{"formula": "gas-phase dissociation IrCp(vtms)⁺ → Ir(vtms)⁺ (rearranged) + Cp", "case": "vtms: vinyltrimethylsilane", "xc": "ωB97M-V//ωB97X-D3(BJ)", "remark": "not checked against measurements", "dissociation energy (T = 0 K) [eV]": 4.00}